formula & functional & longest C-N bond length within the adsorbate [Å] & Co-C bond length within the adsorbate [Å] & Co-N bond length within the adsorbate [Å] \\
\hline
Co(CH3CH(CH3)NCHCNCH(CH3)CH3) adsorbed on Si-terminated CoSi2(111) & rev-vdW-DF2 & 1.49 & 2.03 & 1.97 \\